DFT results

- Hf4Ti2CN5 [P3m1], neutral C vacancy, 48-atom cell: mBEEF density of electronic states g(E) within roughly 0.4 eV on either side of the Fermi level 0.329 states/eV per atom